At the isotropic Eliashberg theory in r2SCAN level, ScAsS (P3m1) (spin-orbit: if heavy) shows a superconducting critical temperature T$_c$ (isotropic Migdal–Eliashberg, r2SCAN, with any spin–orbit coupling correction) of 0.9 K.

At the isotropic Eliashberg theory in r2SCAN level, NbTiB$_4$ (P6/mmm, #191) (spin-orbit: if heavy) shows a superconducting critical temperature T$_c$ (isotropic Migdal–Eliashberg, r2SCAN, with any spin–orbit coupling correction) of 0.0 K.

At the isotropic Eliashberg theory in r2SCAN level, Tc$_2$VTi (P4/mmm, #123) shows a superconducting critical temperature T$_c$ (isotropic Migdal–Eliashberg, r2SCAN, with any spin–orbit coupling correction) of 0.6 K.

At the Allen and Dynes's formula (on r2SCAN's linear response, with PBEsol's spin-orbit correction) level, Bi$_2$Pd (Fm$\bar{3}$m, #225) (spin-orbit: if heavy) shows a superconducting critical temperature T$_c$ (isotropic Migdal–Eliashberg, r2SCAN, with any spin–orbit coupling correction) of 0.3 K, a T$_c$ (anisotropic Eliashberg, r2SCAN, any SOC correction included) of 0.3 K and a r2SCAN superconducting coherence length in the clean limit, including any spin-orbit correction of 2280 nm.